crystal & space group & system & theory & E$_{surf}$ [J/m2] \\
\hline
W31In & Fm-3m & (311) surface & r²SCAN & 3.83 \\